DFT results

When a monoclinic NaCr₃O₈(112) slab (space group C2/m, no. 12) (outermost layer O, subsurface O, from the bulk band edges) is calculated with HSE, the E_vac − E_CBM is 5.22 eV. When the neutral point defect V_Hg in stannite Cu₂HgSnSe₄ (Hg-rich limit) is calculated with r²SCAN, the formation energy before relaxation is 1.24 eV and the ΔM_net is 0.0 μ_B.